Computed values

Formula  Space group  System  Method  Remark  Result
rock-salt CaSe  Fm-3m  (001) surface, 17.9 Å film  RPBE  doubtful: it includes the strain energy of another functional's geometry  surface formation energy 0.3 J/m²
MgN₂Sn  R3m, No. 160  (112̄0) slab, 6.8-Å-thick slab  r2SCAN+rVV10  doubtful: it includes the strain energy of another functional's geometry  surface formation energy 1.7 J/m²
Nb₂S₃Te  P3m1, No. 156  V_Te (q = 0), vs. pure elements, 24 atoms/cell  PET-OMat-S (machine-learned potential)  doubtful: it includes the strain energy of another functional's geometry  formation energy 1.3 eV
CdI2-type IrTe₂  -  -  DFT (LDA)  -  ΔEf -0.3 eV atom⁻¹